Computed values

LAK ΔSCF on r2SCAN geometries run on amorphous InZnO_x (In/Zn = 1/5), metal with a share of the trapped electrons at an O vacancy (charge 0) (remark: not checked against measurements; a learned potential made the glass; some sites may ionize in a larger cell) finished: maximum ΔEB(Zn 2p) over 9 Zn-occupied sites, referenced to the mean for Zn in the defect-free film = 0.73 eV, site-to-site variation (1σ) in the Zn 2p core-level shift across the 9 sites where the atom in question is Zn = 0.40 eV
HSE06 + one-dimensional multiphonon theory run on beta-Si3N4 (space group P63/m), Sb on N's site, on the N site with 3 Si neighbours at a mean 1.74 Å, net spin 1 μB at charge +3 and 0 μB at charge +2, in a metastable form at charge +2 (remark: it has rearranged away from the named sites; the repulsion is overstated; such values missed their lab check badly, and real capture can be far faster) finished: hole capture cross-section σp at 300 K via direct multiphonon emission, defect charge q = +2 before capture = 3e-22 cm², hole capture cross-section σp at 150 K via direct multiphonon emission, defect charge q = +2 before capture = 3.2e-24 cm², hole capture cross-section σp at 450 K via direct multiphonon emission, defect charge q = +2 before capture = 2.5e-21 cm², direct multiphonon rate coefficient for hole capture at T = 300 K into the defect with initial charge q = +2 = 3.5e-15 cm³/s, local Arrhenius activation energy of the cross-section for capturing a hole at charge +2, near 300 K = 0.15 eV
DFT (r2SCAN) run on amorphous In-Ga-Zn oxide (In:Ga:Zn = 1:2:1), H atom (of a hydroxyl; nearest O at 1.001 and 1.65 Å; its O has Ga at 1.87 Å (which has 4 O), In at 2.13 Å (5 O)) at interstitial H (charge +1; as a hydroxyl; nearest metals In at 2.5 Å, Ga at 2.5 Å, In at 2.6 Å, Ga at 3.0 Å and Ga at 3.0 Å) (remark: such values missed their lab check, which had only other elements; a learned potential made the glass; includes a lasting rearrangement of the glass) finished: ²H quadrupole coupling constant C_Q = 0.192 MHz, EFG tensor asymmetry = 0.16
optB88-vdW//rev-vdW-DF2 run on the reaction MoO2Br2(g) + 3/8 (CH3)2NNH2(g) → Mo(s) + 3/4 CO2(g) + 3/8 N2(g) + 2 HBr(g) + 1/2 H2O(g) (remark: this method missed its lab check, putting depositions too far uphill) finished: ΔE_rxn (electronic) = 1.69 eV, free energy change of the reaction at 200 °C, 1 bar of each gas = 0.06 eV, free energy change of the reaction at 300 °C, 1 bar of each gas = -0.23 eV, free energy change of the reaction at 400 °C, 1 bar of each gas = -0.52 eV
ωB97M-V//ωB97X-D3(BJ) run on gas-phase reaction e + InCl2(OSiH3) → InCl2 + SiH3O⁺ + 2e with rearrangement of the cation (remark: not checked against measurements) finished: thermodynamic threshold energy at 0 K = 9.78 eV
binary-encounter-Bethe (BEB) theory on Hartree-Fock orbitals with an ωB97M-V threshold run on gaseous MoO2(NMe2), name: (dimethylamido)dioxomolybdenum (remark: not checked against measurements; Hartree-Fock's electronic state may differ from DFT's) finished: total EI cross section (70 eV) = 13.4 Å², total EI cross section (100 eV) = 13.5 Å², total EI cross section (200 eV) = 11.3 Å², total EI cross section (500 eV) = 6.90 Å², total EI cross section (1000 eV) = 4.25 Å²
rev-vdW-DF2 run on adsorbate-free Cu(111) surface, ordered monolayer of the thiol C7H8S (R-SH → RS* + ½ H2, R = benzyl), 4.55 molecules per nm², 2 per cell (remark: this kind of calculation missed its lab check; without the metal adatoms that real thiolates bind) finished: monolayer thickness (top atom of the uncoated surface to top atom of the molecules, excluding H) = 7.1 angstrom
DFT (r2SCAN) run on low-density amorphous InGaZnO4 (5.53 g/cm³), Ga atom (bonded to 5 O; 3.40 Å from the defect) at an O vacancy holding one H (charge -1; as H on metal; the missing O was bonded to 1 Ga and 2 Zn; nearest metals Zn at 1.8 Å, Zn at 2.5 Å, Ga at 2.7 Å, Zn at 3.4 Å and Ga at 3.8 Å) (remark: such values missed their lab check; a learned potential made the glass; metals trap two of the electrons, and in HSE06 such forms are almost never as stable as charge +1) finished: ⁷¹Ga quadrupolar coupling constant C_Q = -14.8 MHz, EFG tensor asymmetry = 0.78
RPBE//rev-vdW-DF2 run on H2O on O-precovered Ru(10-15) (8.9 O/nm²), 1.35 nm² cell (remark: the same calculation in rev-vdW-DF2 missed its lab check on clean surfaces; the layer rearranges into a higher form than its reference, and a lower one may exist; the search may have missed a lower arrangement of the layer) finished: adsorption energy E_ads (negative = bound) = -0.44 eV, coverage-induced change in adsorption energy from the clean surface (positive if weaker) = -0.03 eV
scalar-relativistic r2SCAN run on isolated Ga⁰–As⁰ atom pair, lowest electronic state found, spin-unrestricted finished: net unpaired electron count at an internuclear distance of 0.6 Å = 0.00, net unpaired electron count at an internuclear distance of 0.7 Å = 2, net unpaired electron count at an internuclear distance of 0.8 Å = 0.00, net unpaired electron count at an internuclear distance of 0.9 Å = 0.00, net unpaired electron count at an internuclear distance of 1 Å = 0.00, net unpaired electron count at an internuclear distance of 1.1 Å = 0.00
HSE06 ΔSCF on r2SCAN+rVV10 geometries run on amorphous HfO2 bearing 6.7 OH groups per square nanometer, F atom (bonded to Hf of the surface; accepting an H bond from O) of reacted HF (split into F (on Hf) and H (on O)), coverage 0.84 per nm² (remark: not checked against measurements; one small patch, and a learned potential made the glass; other products may be lower) finished: F 1s core-level shift (CLS) from the line of F bound to H in gas-phase HF = -5.61 eV
r2SCAN ΔSCF on r2SCAN+rVV10 geometries run on silanol-terminated SiO2 (α-cristobalite, (101) face) with 4.9 single ≡Si–OH sites per nm², Xe atom (in FXe; bonded to F, and to O of the surface) of reacted XeF2 (split into FHOXe (with OH from the slab, with no bond to the surface) and F (on Si)), coverage 0.61 per nm² (remark: not checked against measurements; other products may be lower) finished: initial-state contribution to the xenon 3d5/2 chemical shift from xenon with 2 bonded fluorine neighbours in XeF2 vapour = -0.60 eV